First-principles data

* GeSnSi4N8 (P1): SevenNet-l3i5 (machine-learned potential) average volume per atom 11.0 Å^3/atom
* Bi4S3Te3, sheet, uniaxial ΔL/L_0 = +3% along the in-plane direction orthogonal to a shortest lattice vector: PBE (remark: doubtful) E_vac − E_CBM 4.42 eV
* AuAg3 (Cmmm): LDA density of states N(E) averaged over approximately E_F ± 0.2 eV 0.276 states/eV per atom
* monoclinic Ni3PdGe2Si2 (Pm, No. 6), -0.75% equibiaxial strain in (010): PBE average volume per atom 13.6 Å^3/atom
* FeCo2Pd (P4/mmm): EAM (force field) shear modulus (VRH average) 54.10 GPa, aggregate Young's modulus Y (VRH) 146.4 GPa, elastic stiffness constant C11 200.5 GPa, elastic stiffness constant C12 149.2 GPa, elastic stiffness constant C13 147.8 GPa, elastic stiffness constant C33 200.9 GPa
* monoclinic Al3Ga2YN6 (Cm, No. 8): r2SCAN m_e* 0.26 m_e
* γ-titanium monohydride (P42/mmc, No. 131), at 2.5 GPa: LDA average volume per atom 9.3 Å^3/atom
* monoclinic Al3BiO6 (Pm, No. 6): PBEsol average volume per atom 14.2 Å^3/atom
* Ru2Rh (C2/c), -2.4% uniaxial strain along [001]: LDA density of states N(E) averaged over approximately E_F ± 0.2 eV 0.821 states/eV per atom, strain energy 11.60 meV atom⁻¹, σ_uniaxial (tensile > 0) -11.48 GPa
* wurtzite magnesium monoxide (P63mc, No. 186), +3% equibiaxial strain in (11-20): GW (G0W0@PBE) theoretical bandgap 5.54 eV; vs expt.: unstrained MgO (Fm-3m): band gap 7.7 eV (direct, optical)
* C11b Pd2Hf: PBE average volume per atom 17.2 Å^3/atom
* trigonal TiSSe (P-3m1, No. 164), +1% strain applied along the [1-100] axis: PBE+D3(BJ) a 3.436 Å, length of lattice vector c 11.38 Å, volumetric mass density 4.561 g/cc, nearest-neighbor distance averaged over all atoms 2.476 Å, smallest first-neighbour distance of titanium 2.423 Å, distance from titanium to the furthest atom in its first coordination sphere 2.536 Å
* ZnIn5 (R32), +1% biaxial strain in the (0001) plane: r2SCAN average volume per atom 25.0 Å^3/atom
* trigonal Zn2Cd4S3Se3 (P3m1, No. 156), shear strain of +4.5% between the [11-20] and [0001] directions: PBEsol directional harmonic mean hole mass ⟨1/m_h*⟩⁻¹ 0.385 m_e, strain energy 2.559 meV atom⁻¹, shear stress σ_s 0.738 GPa
* cubic ZrHfCaSrO6 (F-43m, No. 216), at 12 GPa: PBEsol m_e* 0.47 m_e
* Fe4CoPt2Ni (Cm), -2.25% biaxial strain in the (001) plane, other dimensions held: optB88-vdW magnetization M 1.59 μB/atom
* 3R-YCuO2, shear strain of +6.75% between the [0001] and [1-100] directions: PBEsol nearest-neighbor distance averaged over all atoms 1.924 Å, smallest first-neighbour distance of yttrium 2.269 Å, distance from yttrium to the furthest atom in its first coordination sphere 2.270 Å
* Mn2PtNiSb2 (P-62m): PBEsol magnetization M 1.20 μB/atom
* trigonal Ga3InSe3S (P3m1, No. 156), at 1.5 GPa: GLLB-SC theoretical E_g^dir 1.353 eV
* GeBiSbTe4, sheet: PBE m_e* 0.09 m_e
* Mo2S3Te, sheet, biaxially strained in plane by -3%: r2SCAN directional harmonic mean hole mass ⟨1/m_h*⟩⁻¹ 4.763 m_e, strain energy 29.16 meV atom⁻¹, mean normal membrane stress (tension positive) -5.235 N/m
* ThZn2 (P6/mmm), +1.2% shear strain between [1-100] and [11-20]: PBEsol (remark: without LO-TO splitting) top zone-centre optical mode 199 cm-1
* matlockite-type BaFCl (P4/nmm, No. 129): PBEsol wavenumber of the lowest-lying optical phonon at the Brillouin zone centre (negative if imaginary) 80.45 cm-1
* monoclinic Mo3NbN4 (C2/m, No. 12): PET-MAD-S 1.6 (machine-learned potential) shear modulus (VRH average) 169.5 GPa, aggregate Young's modulus Y (VRH) 424.8 GPa